First-principles data

Cs2Li4Br3Cl3 (I222) | MS0 | formation energy referenced to the P-4m2 phases of CsLi2Br3 and CsLi2Cl3: 4.477 meV per atom